1. C1 Hf1 N2 Zr2 (P-3m1, trigonal): PET-OMat-S (machine-learned potential) V/N 12.3 A^3/atom
2. tetragonal PbTiO3 (P4mm), at 7.5 GPa: PBE0 calculated lowest direct band-gap energy E_dir 3.591 eV
3. Mg3 Ni1 O9 P2 (C2/m, monoclinic): r2SCAN meta-GGA highest spin moment of any atom 1.740 Bohr magnetons
4. Cr2SnO6 (Aea2): r2SCAN meta-GGA net spin moment 0.44 μB per atom